Calculated properties

Task: estimate the PBEsol+SOC result for AlFeSn (space group I4mm, no. 107).
Answer: magnetic moment 0.33 μB/atom

Task: estimate the DFT-PBEsol result for MgNiPtTi (space group F-43m, no. 216).
Answer: formation energy -0.59 eV/atom

Task: estimate the DFT-r2SCAN result for AgBaHfNaS4 (space group I-4, no. 82).
Answer: lowest optical phonon at the zone centre (negative if imaginary) 16.05 cm⁻¹

Task: estimate the DFT-HSE06 result for In4AgAl3 (space group P4/mmm).
Answer: density of states within about 0.2 eV of the Fermi level 0.376 states/eV per atom, elastic constant C11 58.76 GPa, elastic constant C12 44.35 GPa, elastic constant C13 58.18 GPa, elastic constant C33 49.71 GPa and elastic constant C44 -3.48 GPa

Q: What does DFT-PBEsol give for Ce4Pt3Au (space group Pmm2)?
A: The volume is 23.0 Å³/atom.

Q: What does PET-OMat-S (machine-learned potential) give for HfO8Sn3 (space group P2, no. 3) (P = 6 GPa)?
A: The volume is 12.0 Å³/atom.

Q: What does DFT-r2SCAN give for BaSrAg2PSb (space group Imm2) (on the lattice of BaSrAg2AsSb)?
A: The density of states within about 0.4 eV of the Fermi level is 0.057 states/eV per atom.

Q: What does DFT-r2SCAN give for CdCo2In2MgNi2 (space group P-4m2, no. 115) (P = 4 GPa)?
A: The density of states within about 0.2 eV of the Fermi level is 0.492 states/eV per atom, the spin polarisation near the Fermi level is -23.58 % and the largest spin moment on one atom is 1.478 μB.

Q: What does DFT-r2SCAN give for PdPt2NiGe2 (space group P3m1) (at 4.5 GPa)?
A: The lattice constant a is 3.989 Å, the lattice constant c is 6.394 Å, the density is 13.21 g/cm³, the mean distance to the nearest neighbour is 2.436 Å, the shortest distance from Ni to its first shell of neighbours is 2.365 Å and the longest distance from Ni to its first shell of neighbours is 2.747 Å.

Task: estimate the DFT-r2SCAN result for AlVO4 (space group I41/amd).
Answer: hole mass (harmonic mean over directions) 1.416 m_e and median energy of the optical transitions 6.104 eV

Task: estimate the PET-OMat-S+D3(BJ) (machine-learned potential) result for C6H8N2O2 (space group P21/c, no. 14) (P = 1.5 GPa).
Answer: lowest optical phonon at the zone centre (negative if imaginary) 46.33 cm⁻¹

Q: What does HISS+SOC give for orthorhombic perovskite barium titanate?
A: The theoretical smallest direct gap is 5.067 eV.
Experimentally, BaTiO3 (tetragonal, P4mm) has a smallest direct gap of 3.13 eV (single crystal, 298 K, from k^2 extrapolation, optical absorption edge).

Task: estimate the DFT (LDA) result for IrV (space group Pm-3m, no. 221) (remark: doubtful).
Answer: formation energy -0.18 eV/atom

Task: estimate the DFT-PBEsol result for Rb2Li2ZrTe4 (space group C222).
Answer: lattice constant a 6.585 Å, lattice constant b 14.39 Å, lattice constant c 6.571 Å, density 4.195 g/cm³ and mean distance to the nearest neighbour 2.983 Å

Q: What does PET-MAD-S 1.6+D3(BJ) (machine-learned potential) give for Al2NP (space group R3m, no. 160) (-0.8% biaxial strain parallel to (10-10))?
A: The volume is 14.6 Å³/atom.

Q: What does HSE06+BSE give for Cl6InK4Tl (space group C2/m, no. 12)?
A: The binding energy of the lowest direct exciton is 1.025 eV, the energy of the lowest bright exciton is 3.302 eV and the refractive index at 589 nm with excitons is 2.047.

Q: What does DFT-r2SCAN give for AgAu4Sn3Sr2 (space group P-4m2, no. 115)?
A: The density of states within about 0.2 eV of the Fermi level is 0.340 states/eV per atom.

Task: estimate the DFT-r2SCAN result for CdLiPtV (space group F-43m, no. 216).
Answer: theoretical smallest direct gap 0.567 eV

Task: estimate the DFT-PBEsol result for Be2Zn3S5 (space group R3m).
Answer: volume 17.2 Å³/atom

Task: estimate the DFT-PBEsol result for AgCoMg4Pd2 (space group R-3m, no. 166) (remark: not the ground state).
Answer: formation energy -0.32 eV/atom

Q: What does DFT-PBEsol give for Co3Pd5Pt2 (space group P4/mmm, no. 123)?
A: The density of states within about 0.2 eV of the Fermi level is 1.063 states/eV per atom, the spin polarisation near the Fermi level is -51.56 % and the largest spin moment on one atom is 2.015 μB.

Q: What does DFT-HSE06 give for Y2AuPt3 (space group P4mm)?
A: The formation energy is -1.02 eV/atom.

Task: estimate the r2SCAN+SOC result for In5PdY3 (space group P-62m, no. 189) (under uniaxial strain of +1.5% in the [1-100] direction).
Answer: density of states within about 0.2 eV of the Fermi level 0.296 states/eV per atom, energy relative to the unstrained cell 1.665 meV/atom and uniaxial stress, positive in tension 1.481 GPa

Q: What does AM05 give for Au4In3Y2 (space group P-3m1, no. 164)?
A: The theoretical band gap is 0.00 eV.